When a surface Ti atom (bonded to 5 O, and to N of the adsorbate; 1.5 Å below the adsorbate-free surface's top heavy atom) beside the adsorbed product of the step O-H* + O-Ti(NMe2)3* → (O)2Ti(NMe2)2* + HNMe2 (earlier: Ti(NMe2)4 binds at O-H and loses NMe2 as HNMe2) on hydroxylated anatase TiO<sub>2</sub> (001) facet with 4.7 singly coordinated OH groups per nm² (coverage 0.78 × 10¹⁴ cm⁻²) is calculated with HSE06 ΔSCF on r²SCAN+rVV10 geometries (remark: its lab check passed, but had no case like this; the real surface's full reconstruction is left out; the product may have lower forms; less sure, as electrons probably drifted into a level that the hole pulls down; less sure for a transition metal in a compound), the Ti 2p3/2 chemical shift referenced to the substrate's own Ti 2p3/2 line is -0.50 eV.
When a surface Ti atom (bonded to 5 N, and to O of the adsorbate; 0.1 Å above the adsorbate-free surface's top heavy atom; one of 2 alike) beside the adsorbed product of the step MoO2Cl* → MoO2* + Cl* (earlier: MoO2Cl2 dissociates at its bond to Cl) on bare (100) face of TiN (coverage 0.86 × 10¹⁴ cm⁻²) is calculated with RPBE ΔSCF on r²SCAN+rVV10 geometries (remark: its lab check passed, but had no case like this; the product may have lower forms), the Ti 2p3/2 chemical shift referenced to the substrate's own Ti 2p3/2 line is 0.40 eV.
We ran RPBE ΔSCF on r²SCAN+rVV10 geometries on a surface Ti atom (bonded to 7 Si, and to N of the adsorbate; 0.2 Å above the adsorbate-free surface's top heavy atom; one of 2 alike) beside reacted Sn(NMe2)4 (split into C2H6NSn (on Si and Ti), 2 × C2H6N (on Ti) and C2H6N (on Si)) on bare C54-TiSi2(001) (coverage 0.64 per nm²) (remark: its lab check passed, but had no case like this; the thin slab distorts; the surface is metastable, as it has a lower form; other products may be lower) and found that its Ti 2p3/2 chemical shift referenced to the substrate's own Ti 2p3/2 line is 0.75 eV.
We ran PBEsol ΔSCF on r²SCAN+rVV10 geometries on a Ti atom (bonded to 4 O, and to 3 O of the surface) of intact adsorbed Ti(OiPr)4 on clean (0001) face of Al<sub>2</sub>O<sub>3</sub> in the alpha phase (coverage 0.73 × 10¹⁴ cm⁻²) (remark: not checked against measurements; less sure, as electrons probably drifted into a level that the hole pulls down; less sure for a transition metal in a compound) and found that its core-level Ti 2p3/2 binding-energy shift (relative to Ti bonded to 4 O in gaseous Ti(OiPr)4) is 1.02 eV.